Within r2SCAN+rVV10, a ZrRh3(100) [Pm-3m]/HfO2(001) [P42/nmc] stack is found to have a closest atomic contact across the interface of 2.07 Å and a potential step due to the interface dipole of 0.48 eV.

Mo0.75W0.25Se2/PtSeS bilayer was studied in r2SCAN+rVV10 with HSE06 band edges (remark: this method failed a lab check: barrier for holes), where its valence band step from Mo0.75W0.25Se2 to PtSeS equals -1.088 eV.

Within DFT (r2SCAN), NiSi on Si(110), with segregated Te is found to have a γ_int of 1.41 J/m².

a Cr(110) coating on TaN-terminated ε-TaN-structured TaN(0001) was studied in r2SCAN+rVV10, where its separation work equals 3.56 J/m², its work of adhesion W_ad (at most 2γ_metal) equals 3.56 J/m², its equilibrium contact angle equals 82 deg and its equilibrium interface separation d_eq equals 1.74 Å.

Within HSE06+SOC, the ZnMgSe (87.5% Zn)/ZnCdSe (87.5% Zn) heterojunction grown on GaAs(001) is found to have a conduction band step from Zn0.875Mg0.125Se to Zn0.875Cd0.125Se of -0.149 eV, a valence band step from Zn0.875Cd0.125Se to Zn0.875Mg0.125Se of -0.130 eV, a calculated E_g(Zn0.875Mg0.125Se) of 2.418 eV and a calculated E_g(Zn0.875Cd0.125Se) of 2.139 eV.

the CdMgS (25% Cd)/SiGe (87.5% Ge) heterojunction grown on Ge(110) was studied in HSE06+SOC, where its valence band step from Si0.125Ge0.875 to Cd0.25Mg0.75S equals -2.823 eV, its calculated E_g(Cd0.25Mg0.75S) equals 3.708 eV and its calculated E_g(Si0.125Ge0.875) equals 0.767 eV.

a film of HfW2 on c-BN(001) was studied in DFT (r2SCAN), where its γ_int equals 3.35 J/m².

a Rh(111) coating on Sr-terminated SrZrO3(010) was studied in r2SCAN+rVV10 with HSE06 band edges, where its φ_Bn equals 2.28 eV.

Within DFT (r2SCAN), Pd(001)/GaN(0001) interface with In on the Ga site (1.42×10¹⁴ per cm²) (remark: an idealized interface; this method failed its lab check on Si and Ge) is found to have an energy to transfer the dopant from the GaN interior to the interface of -0.98 eV and a change in n-type Schottky barrier height (doped − undoped) of 0.12 eV.

a XeF4(100) [P21/c]/TiS2(0001) [P-3m1] stack was studied in r2SCAN+rVV10, where its ideal work of separation (W_sep) equals 0.18 J/m², its closest atomic contact across the interface equals 2.99 Å and its potential step due to the interface dipole equals 0.01 eV.

Within r2SCAN+rVV10 with HSE06 band edges, I4/mmm Sm2O2Te(101) on I41/amd ZrSiO4(100) (remark: 4f levels left out) is found to have a valence band step from ZrSiO4 to Sm2O2Te of 3.18 eV and a conduction band step from ZrSiO4 to Sm2O2Te of -1.29 eV.

a film of Ti on H-terminated diamond(111) was studied in r2SCAN with HSE06 band edges (remark: this method failed its lab check), where its φ_Bn equals 4.57 eV and its φ_Bp equals 0.73 eV.

Within r2SCAN+rVV10 with dielectric-dependent hybrid r2SCAN band edges, F-43m AlAs(110) on P-4m2 AlInAs2(100) [zincblende (110)], fit 2 (remark: not checked against measurements) is found to have a valence band step from AlInAs2 to AlAs of -0.54 eV and a conduction band step from AlInAs2 to AlAs of 0.11 eV.

Within r2SCAN with hybrid band edges, amorphous Ta0.9Sc0.1O2.06N0.23 on GaN (remark: a learned potential made the glass; this method failed a lab check: barrier for electrons) is found to have a conduction band step from GaN to Ta0.9Sc0.1O2.06N0.23 of 1.212 eV.

Within r2SCAN+rVV10, a Cu6Sn5(001) [C2/c]/InSb(110) [F-43m] stack is found to have a closest atomic contact across the interface of 2.53 Å and a potential step due to the interface dipole of 0.04 eV.

Within r2SCAN+rVV10 with HSE06 band edges, the CeO2(110) [Fm-3m]/Cs2PtC2(10-10) [P-3m1] heterojunction is found to have a valence band step from Cs2PtC2 to CeO2 of -2.75 eV and a conduction band step from Cs2PtC2 to CeO2 of -0.79 eV.